Computed values

* SrLu₂HfO₆ (space group #148), under biaxial strain of -1% in the (0001) plane: GGA-PBEsol hole conductivity effective mass (directional harmonic mean) 3.068 mₑ, strain energy Es 3.120 meV per atom, half-trace of the in-plane stress tensor (compression negative) -3.179 GPa
* Ba₂GaNbO₆ (space group #123): TASK (remark: doubtful) hole conductivity effective mass (directional harmonic mean) 1.508 mₑ
* Pb₃Cl₄Br₂ (space group #164): LDA (VWN) (remark: doubtful) hole conductivity effective mass (directional harmonic mean) 2.166 mₑ
* WGeO₄ (space group #52): TASK (remark: doubtful) hole conductivity effective mass (directional harmonic mean) 3.659 mₑ
* HfSnS₂Se₂ (space group #164): GLLB-SC hole conductivity effective mass (directional harmonic mean) 0.379 mₑ
* ordered Mg₀.₅Cd₀.₂₅Zn₀.₂₅S (space group #156): r²SCAN hole conductivity effective mass (directional harmonic mean) 0.689 mₑ
* Ag2ZnSiSSe3 (space group Cm), on the lattice of Ag2CdSiSSe3: LDA (remark: doubtful: the gap is so narrow that the bands may be inverted) hole conductivity effective mass (directional harmonic mean) 0.761 mₑ
* C₆H₈N₁₀O₁₀ (space group #2): rVV10 (remark: doubtful: the cell isn't fully relaxed) hole conductivity effective mass (directional harmonic mean) 2.719 mₑ
* SrCu₂O₂ (space group #141), +2.25% [110] uniaxial strain, lateral dimensions fixed: r²SCAN hole conductivity effective mass (directional harmonic mean) 0.831 mₑ, strain energy Es 1.793 meV per atom, uniaxial stress (tension positive) 2.049 GPa
* KOsAlH₆ (space group #149): HSEsol (remark: doubtful) hole conductivity effective mass (directional harmonic mean) 6.177 mₑ
* CaSnO2 (space group Pmmn): rev-vdW-DF2 (remark: doubtful) hole conductivity effective mass (directional harmonic mean) 0.884 mₑ
* beta-TeO₂ (space group #61), under 4 GPa pressure: vdW-DF2 (remark: doubtful) hole conductivity effective mass (directional harmonic mean) 0.891 mₑ